| Formula | Symmetry | Case | Method | Remark | Result | measured |
|---|---|---|---|---|---|---|
| LiCuO2 | C2/m | - | WC | doubtful: the gap is so narrow that the bands may be crossed or inverted | theoretical lowest direct band-gap energy E_dir 0.538 eV | - |
| NiAs2 | Fm-3m | (111) surface, 13.4 Å film | PW91 | - | theoretical VBM–CBM gap 0.0 eV | bulk NiAs2 (β, rammelsbergite, marcasite type, Pnnm): band gap = 0.05 eV (ceramic, thermal gap, approximate, from data at 400-500 K, resistivity vs temperature) |
| W2Se3S | Cm | freestanding sheet, 1-layer | DFT (LDA) | doubtful | ionisation energy 5.7 eV | - |
| Be2Zn3Se2Te3 | Cm | substitutional bismuth on the tellurium site (BiTe) (site 2 of 3), 1/9 substitution | DFT (LDA) | doubtful: the moment doesn't fit the electron count, so bands are partly filled on this k-mesh | M_tot per cell 0.504 μ_B; highest spin moment of any atom 0.079 μ_B | - |
| K4ZnP2 | R-3m | (11-20) surface plane, 14.2 Å thin film | PW91 | - | theoretical lowest direct band-gap energy E_dir 0.457 eV | - |
| NbMo | Cmmm | (010) surface, 18.4 Å film | DFT-PBE | - | mean NN distance 2.757 Å; vertical distance between the film's topmost and bottommost nuclei 16.10 Å; shortest nearest-neighbor distance 2.684 Å | - |
| wurtzite zinc selenide | P6_3mc | (10-10) surface plane, 6.9 Å thin film | PET-OMAD-S (machine-learned potential) | - | surface energy γ 0.3 J m-2 | ZnSe (F-43m): surface energy = 0.6 J/m² ((110) face, fracture energy, fracture experiments) |
| Y3Au3Sb4 | I-43d | neutral antimony vacancy (VSb), 40-atom supercell | DFT-PBEsol | doubtful: the moment doesn't fit the electron count, so bands are partly filled on this k-mesh | M_tot per cell 0.873 μ_B; highest spin moment of any atom 0.038 μ_B | - |
| YPt2Si2 | P4/nmm | (100) surface plane, 8.4 Å thin film | rev-vdW-DF2 | - | workfunction 4.5 eV | - |
| Nb2CN | Imm2 | (100) surface plane, 9.0 Å thin film | DFT-r2SCAN | doubtful: it includes the strain energy of another functional's geometry | surface energy γ 2.8 J m-2 | - |
| GeSiO4 | P21/c | neutral Si vacancy, 36-atom cell, from the pure elements | revTPSS | doubtful: it includes the strain energy of another functional's geometry | ΔEf 14.7 eV | - |
| ScInS3 | Cm | (010) surface plane, 3.8 Å thin film | DFT-PBE | - | ionisation energy 6.4 eV | - |
| rock-salt hafnium carbide | - | (001) surface plane, 9.3 Å thin film | rVV10 | doubtful: it includes the strain energy of another functional's geometry | surface energy γ 2.0 J m-2 | HfC (phase not stated): mean surface energy = 2.13 J/m² (1723 K, multiphase equilibrium) |
| SnSi2 | C2/m | - | DFT-PBE | - | shortest distance between non-H atoms 2.369 Å | - |
| ZnIn3Al6 | P1 | - | DFT-PBEsol | doubtful: the cell and its end members may not have kept one structure | Zn2Al3–In2Al3 mixing energy (C2/m endmembers as reference) 12.76 meV per atom | - |
| NaLiI6O16 | P-4 | neutral O vacancy (site 4 of 4), 24-atom cell | DFT-PBE | - | average displacement of first-nearest-neighbor atoms away from the defect site 0.173 Å; largest host-atom relaxation distance 0.792 Å | - |